Calculated properties

## c-In2O3, Br_i diffusion, path: the lowest for long-range travel, charge +1
DFT-r2SCAN results
remark: a rival form or path lies close; not checked against measurements
lowest principal component of the activation elastic dipole tensor, transition state minus the orientation average of the ground state (positive if the crystal expands): -4.8 eV
middle principal value of the elastic dipole difference between the transition state and the orientational average of the ground state, positive for expansion: -0.9 eV
largest principal value of the saddle-point elastic dipole tensor relative to the orientationally averaged ground-state dipole tensor (positive for lattice expansion): 8.1 eV

## rock-salt TiN (Fm-3m), Au migration by the vacancy mechanism, path: the lowest for long-range travel, on Ti's site, paired with a vacancy of Ti
DFT-PBEsol results
remark: not checked against measurements
lowest principal component of the activation elastic dipole tensor, transition state minus the orientation average of the ground state (positive if the crystal expands): -1.6 eV
middle principal value of the elastic dipole difference between the transition state and the orientational average of the ground state, positive for expansion: 6.2 eV
largest principal value of the saddle-point elastic dipole tensor relative to the orientationally averaged ground-state dipole tensor (positive for lattice expansion): 22.1 eV

## BN (F-43m), Si migration by the vacancy mechanism, path: the lowest for long-range travel, on B's site, paired with a vacancy of B, charge -2
DFT-r2SCAN results
remark: not checked against measurements
lowest principal component of the activation elastic dipole tensor, transition state minus the orientation average of the ground state (positive if the crystal expands): -4.5 eV
middle principal value of the elastic dipole difference between the transition state and the orientational average of the ground state, positive for expansion: -3.3 eV
largest principal value of the saddle-point elastic dipole tensor relative to the orientationally averaged ground-state dipole tensor (positive for lattice expansion): 14.4 eV

## C54 TiSi2 (Fddd, orthorhombic), vacancy-mediated As diffusion on the Si sublattice, path: the lowest for long-range travel along one line
RPBE results
remark: a rival form or path lies close; not checked against measurements
lowest principal component of the activation elastic dipole tensor, transition state minus the orientation average of the ground state (positive if the crystal expands): 1.3 eV
middle principal value of the elastic dipole difference between the transition state and the orientational average of the ground state, positive for expansion: 3.8 eV
largest principal value of the saddle-point elastic dipole tensor relative to the orientationally averaged ground-state dipole tensor (positive for lattice expansion): 4.6 eV

## Cu (Fm-3m, cubic), vacancy-mediated Ta diffusion on the Cu sublattice, path: the lowest for long-range travel
DFT-r2SCAN results
remark: a rival form or path lies close; the same calculation in PBEsol missed its lab check
lowest principal component of the activation elastic dipole tensor, transition state minus the orientation average of the ground state (positive if the crystal expands): -6.3 eV
middle principal value of the elastic dipole difference between the transition state and the orientational average of the ground state, positive for expansion: 0.3 eV
largest principal value of the saddle-point elastic dipole tensor relative to the orientationally averaged ground-state dipole tensor (positive for lattice expansion): 4.6 eV

## rocksalt TiC, H_i diffusion, path: the lowest for long-range travel
RPBE results
remark: not checked against measurements
lowest principal component of the activation elastic dipole tensor, transition state minus the orientation average of the ground state (positive if the crystal expands): -2.6 eV
middle principal value of the elastic dipole difference between the transition state and the orientational average of the ground state, positive for expansion: -1.4 eV
largest principal value of the saddle-point elastic dipole tensor relative to the orientationally averaged ground-state dipole tensor (positive for lattice expansion): -1.4 eV

## β-Ga2O3, vacancy-mediated Be diffusion on the Ga sublattice, path: the lowest for long-range travel along one line, charge -4
DFT-HSE06 results
remark: the pair may not be bound; a rival form or path lies close; not checked against measurements
lowest principal component of the activation elastic dipole tensor, transition state minus the orientation average of the ground state (positive if the crystal expands): -2.9 eV
middle principal value of the elastic dipole difference between the transition state and the orientational average of the ground state, positive for expansion: 2.3 eV
largest principal value of the saddle-point elastic dipole tensor relative to the orientationally averaged ground-state dipole tensor (positive for lattice expansion): 9.5 eV

## 2H-AlN, Cl_i diffusion, path: the lowest for long-range travel, charge +1
DFT-r2SCAN results
remark: not checked against measurements
lowest principal component of the activation elastic dipole tensor, transition state minus the orientation average of the ground state (positive if the crystal expands): -10.2 eV
middle principal value of the elastic dipole difference between the transition state and the orientational average of the ground state, positive for expansion: 4.7 eV
largest principal value of the saddle-point elastic dipole tensor relative to the orientationally averaged ground-state dipole tensor (positive for lattice expansion): 14.7 eV

## wurtzite GaN (P63mc, hexagonal), B_i diffusion, path: the lowest for long-range travel within one plane, charge +3
DFT-HSE06 results
remark: a rival form or path lies close; not checked against measurements
lowest principal component of the activation elastic dipole tensor, transition state minus the orientation average of the ground state (positive if the crystal expands): -3.0 eV
middle principal value of the elastic dipole difference between the transition state and the orientational average of the ground state, positive for expansion: -0.6 eV
largest principal value of the saddle-point elastic dipole tensor relative to the orientationally averaged ground-state dipole tensor (positive for lattice expansion): 7.9 eV

## zircon (ZrSiO4), F_i diffusion, path: the lowest for long-range travel along one line, charge -1
DFT-r2SCAN results
remark: a rival form or path lies close; not checked against measurements
lowest principal component of the activation elastic dipole tensor, transition state minus the orientation average of the ground state (positive if the crystal expands): -4.2 eV
middle principal value of the elastic dipole difference between the transition state and the orientational average of the ground state, positive for expansion: 0.8 eV
largest principal value of the saddle-point elastic dipole tensor relative to the orientationally averaged ground-state dipole tensor (positive for lattice expansion): 3.9 eV

## 4H-SiC, vacancy-mediated Te diffusion on the Si sublattice, path: the lowest for long-range travel within one plane, charge -2
DFT-r2SCAN results
remark: not checked against measurements
lowest principal component of the activation elastic dipole tensor, transition state minus the orientation average of the ground state (positive if the crystal expands): -2.8 eV
middle principal value of the elastic dipole difference between the transition state and the orientational average of the ground state, positive for expansion: 4.4 eV
largest principal value of the saddle-point elastic dipole tensor relative to the orientationally averaged ground-state dipole tensor (positive for lattice expansion): 21.4 eV

## diamond-cubic Ge, Li_i diffusion, path: the lowest for long-range travel, charge +1
DFT-HSE06 results
remark: the same calculation in r2SCAN missed its lab check
lowest principal component of the activation elastic dipole tensor, transition state minus the orientation average of the ground state (positive if the crystal expands): -0.3 eV
middle principal value of the elastic dipole difference between the transition state and the orientational average of the ground state, positive for expansion: 2.1 eV
largest principal value of the saddle-point elastic dipole tensor relative to the orientationally averaged ground-state dipole tensor (positive for lattice expansion): 2.1 eV

## W (Im-3m), C migration by the interstitial mechanism, path: the lowest for long-range travel
DFT-r2SCAN results
remark: the same calculation in PBEsol missed its lab check
lowest principal component of the activation elastic dipole tensor, transition state minus the orientation average of the ground state (positive if the crystal expands): -8.0 eV
middle principal value of the elastic dipole difference between the transition state and the orientational average of the ground state, positive for expansion: 7.8 eV
largest principal value of the saddle-point elastic dipole tensor relative to the orientationally averaged ground-state dipole tensor (positive for lattice expansion): 7.8 eV

## hcp Ru, vacancy-mediated Ni diffusion on the Ru sublattice, path: the lowest for long-range travel
DFT-r2SCAN results
remark: a rival form or path lies close; the same calculation in PBEsol missed its lab check
lowest principal component of the activation elastic dipole tensor, transition state minus the orientation average of the ground state (positive if the crystal expands): -0.2 eV
middle principal value of the elastic dipole difference between the transition state and the orientational average of the ground state, positive for expansion: 1.1 eV
largest principal value of the saddle-point elastic dipole tensor relative to the orientationally averaged ground-state dipole tensor (positive for lattice expansion): 12.3 eV

## face-centered cubic Rh, vacancy-mediated Al diffusion on the Rh sublattice, path: the lowest for long-range travel
DFT-r2SCAN results
remark: a rival form or path lies close; the same calculation in PBEsol missed its lab check
lowest principal component of the activation elastic dipole tensor, transition state minus the orientation average of the ground state (positive if the crystal expands): 0.2 eV
middle principal value of the elastic dipole difference between the transition state and the orientational average of the ground state, positive for expansion: 0.4 eV
largest principal value of the saddle-point elastic dipole tensor relative to the orientationally averaged ground-state dipole tensor (positive for lattice expansion): 10.6 eV

## zinc-blende ZnSe (F-43m), H migration by the interstitial mechanism, path: the lowest for long-range travel, charge +1
DFT-HSE06 results
remark: not checked against measurements
lowest principal component of the activation elastic dipole tensor, transition state minus the orientation average of the ground state (positive if the crystal expands): -6.0 eV
middle principal value of the elastic dipole difference between the transition state and the orientational average of the ground state, positive for expansion: -1.0 eV
largest principal value of the saddle-point elastic dipole tensor relative to the orientationally averaged ground-state dipole tensor (positive for lattice expansion): -0.8 eV